{"formula": "In2AlP2Sb", "sg": "I4mm", "case": "(100) surface, 3.7 Å film", "xc": "DFT-r2SCAN", "surface energy [J/m2]": 0.3}
{"formula": "monoclinic ZrO₂", "case": "niobium substitutional on zirconium (NbZr), 25% Nb-doped", "xc": "DFT-PBE", "remark": "doubtful", "largest single-site spin moment (m_max) [Bohr magnetons]": 0.394}
{"formula": "AlIn2GaTe2Se2", "sg": "C2", "xc": "DFT-r2SCAN", "remark": "doubtful: it includes the strain energy of another functional's geometry", "ΔH_mix relative to In₃GaTe₂Se₂ (C2) and Al₃GaTe₂Se₂ (C2) [meV per atom]": 66.45}
{"formula": "SnGe2", "sg": "P3m1", "case": "(11-20) surface, 6.4 Å film, hydrogen-capped", "xc": "DFT-PBEsol", "ionization potential [eV]": 4.6}
{"formula": "Ta2NbRu3", "sg": "P4/mmm", "case": "(110) surface, 4.3 Å film", "xc": "DFT-PBE", "work function φ [eV]": 4.3}
{"formula": "VB₂", "sg": "Cmmm", "xc": "DFT-PBE", "density of states within about 0.4 eV of the Fermi energy [states/eV per atom]": 0.386}
{"formula": "Ge₃Si₃N₈", "sg": "R3̄m", "case": "aluminum substitutional on silicon (AlSi) (4-fold site), 1/6 substitution", "xc": "DFT-PBE", "calculated largest E_g near the Fermi energy [eV]": 1.845, "calculated E_gap (HOMO-LUMO) [eV]": 0.000}
{"formula": "In2GaB3Al2P8", "sg": "Pm", "xc": "PBEsol0", "remark": "doubtful: it includes the strain energy of another functional's geometry", "ΔH_mix relative to InGa₂AlP₄ (Amm2) and InB₂AlP₄ (Amm2) [meV per atom]": 28.31}
{"formula": "AlV", "sg": "P4/mmm", "case": "(110) facet, thickness t = 15.1 Å", "xc": "SCAN", "density of states within about 0.2 eV of the Fermi energy [states/eV per atom]": 0.591}
{"formula": "Ga₃AsP₂", "sg": "Cmc2₁", "case": "(100) facet, thickness t = 17.5 Å", "xc": "DFT (LDA)", "calculated smallest direct gap [eV]": 1.363}
{"formula": "Si₂CGe", "sg": "R3m", "xc": "GFN1-xTB (tight binding)", "density of states within about 0.4 eV of the Fermi energy [states/eV per atom]": 0.183}
{"formula": "Al₂TeSe", "sg": "R3m", "case": "2D sheet, thickness of 2 layers", "xc": "HSE03", "remark": "doubtful", "ionization potential [eV]": 5.4}
{"formula": "TaNaO₃", "sg": "R3̄", "xc": "BLYP", "conduction-band effective mass [m₀]": 2.26}
{"formula": "MoW₃Se₆Te₂", "sg": "P6̄m2", "case": "neutral molybdenum-on-tellurium antisite defect (MoTe), 36-atom cell, μ_i = μ_i(pure element)", "xc": "rev-vdW-DF2", "E_f [eV]": 3.6}
{"formula": "AgP₂BiSe₆", "sg": "R3̄", "case": "2D sheet, thickness of 3 layers", "xc": "PBE+D3(BJ)", "cleavage energy E_cl [J/m2]": 0.4}
{"formula": "SnPbCs₂BrCl₅", "sg": "I4mm", "xc": "DFT-PBEsol", "remark": "doubtful: the cell and its end members may not have kept one structure", "ΔH_mix relative to Cs₂PbSnBr₆ (Fm3̄m) and Cs₂PbSnCl₆ (Fm3̄m) [meV per atom]": 0.250}
{"formula": "HfCoNiSi2", "sg": "C2/m", "xc": "DFT-r2SCAN", "unit-cell parameter a [Å]": 10.32, "b-axis lattice constant [Å]": 3.702, "c-axis lattice parameter [Å]": 7.387, "mass density [g/cc]": 8.884, "average nearest-neighbor distance ⟨d_NN⟩ [Å]": 2.353, "∠(a, c) of the conventional cell [deg]": 111.1}
{"formula": "AlGaP₂", "case": "(112̄0)-oriented film, approximately 8 Å thick, {110} in cubic notation, with nitrogen replacing the outermost phosphorus", "xc": "GLLB-SC", "calculated smallest direct gap [eV]": 1.181}
{"formula": "Ga₃PAsSb", "sg": "P3m1", "case": "tin substitutional on antimony (SnSb), 1/4 substitution", "xc": "WC", "remark": "doubtful: it includes the strain energy of another functional's geometry", "ΔE_sub [eV]": 0.5}
{"formula": "MgCaO₄", "sg": "P2₁/c", "case": "neutral calcium-on-magnesium antisite defect (CaMg), 24-atom cell, μ_i = μ_i(pure element)", "xc": "MACE-MPA-0 (machine-learned potential)", "E_f [eV]": -0.6}
{"formula": "Si₂GeN₄", "sg": "P1", "xc": "PET-OMat-S (machine-learned potential)", "formation energy from the elements [eV per atom]": -0.8}
{"formula": "ZrHf₄C₂N₃", "sg": "Imm2", "xc": "PET-OMat-S (machine-learned potential)", "bulk modulus B_0 [GPa]": 241}
{"formula": "zinc blende SiGe", "sg": "F4̄3m", "case": "(110) facet, slab thickness 15.8 Å, H-passivated", "xc": "DFT-PBE", "ionization potential [eV]": 4.5}
{"formula": "3R-NbSe₂", "case": "2D sheet, thickness of 2 layers", "xc": "DFT (LDA)", "calculated bandgap energy [eV]": 0.0, "measured": "bulk NbSe2 (trigonal prismatic polymorph): band gap = 0 eV (a metal, no gap)"}